Simulation summary

Zn replacing Si in 4H-carborundum (polytype 4H, site Si(h), charge state 0, 2 unpaired e⁻) was studied in r2SCAN + T-matrix (remark: not checked against measurements; leaves out scattering by the defect's spin or reorientation; rough, as its electronic state depends on the k-points), where its lowest resonance frequency in phonon scattering from the phase shifts, including broad resonances equals 4.8 THz.

Au on Al's site in wurtzite AlN (P63mc) (neutral, 2 unpaired electrons) was studied in PBEsol (partly with r2SCAN force constants) + T-matrix (remark: not checked against measurements; leaves out scattering by the defect's spin or reorientation; rough, as its electronic state depends on the k-points; sensitive to a small gap between the defect's levels), where its lowest resonance frequency in phonon scattering from the phase shifts, including broad resonances equals 1.4 THz.

Interstitial F in C (Fd-3m) (neutral, 1 unpaired electron) was studied in HSE06 (partly with r2SCAN force constants) + T-matrix (remark: not checked against measurements; leaves out scattering by the defect's spin or reorientation; from a small supercell, whose images affect the defect strongly; rough, as an atom is too loosely held to be harmonic), where its lowest resonance frequency in phonon scattering from the phase shifts, including broad resonances equals 3.1 THz.